First-principles data

## thorutite (ThTi2O6)
HSE06 hybrid DFT results
calculated min. direct gap: 4.99 eV
ρ_calc: 6.11 g/cc
energy above the convex hull of competing phases: -2 meV per atom
measured: density 6.13 g/cm³ (synthetic, calcined hydroxides, X-ray diffraction)

## K2Ba4W2O11 [P1]
r2SCAN meta-GGA results
ρ_calc: 5.86 g/cc
cohesive energy per atom: 5.72 eV per atom

## LiF [Pm-3m]
r2SCAN meta-GGA results
ρ_calc: 2.70 g/cc
energy above the convex hull of competing phases: 311 meV per atom
cohesive energy per atom: 4.09 eV per atom
measured: LiF (Fm-3m): cohesive energy 850 kJ/mol; LiF (rock-salt, Fm-3m): density 2.6 g/cm³

## Sr2RuTcO6 [Cmcm]
r2SCAN meta-GGA results
maximal altermagnetic spin-splitting energy: 0.07 eV
average AM spin splitting: 0.013 eV
energy of the lowest non-altermagnetic order relative to the lowest altermagnetic order: 27.1 meV per magnetic atom

## Rh2IrSb3Te3 [P2_1]
r2SCAN meta-GGA results
ρ_calc: 9.34 g/cc
energy above the convex hull of competing phases: 21 meV per atom
cohesive energy per atom: 4.12 eV per atom

## LiNbO3-type ZnSnO3 [R3c]
r2SCANh results
atomic volume: 11 Å³/atom

## cubic perovskite SrTcO3, double counting: following, kelvin: 600
PBEsol+DMFT at 600 K, paramagnetic results
DMFT spectral gap in the paramagnetic state: 0.7 eV
maximum persistent local magnetic moment along one axis in the paramagnetic state (DMFT): 2.5 μB
largest DMFT instantaneous local moment m_inst along the spin quantisation axis: 2.72 μB

## Ba2N [P-3m1]
r2SCAN+rVV10 results
ΔH_f: -0.6 eV per atom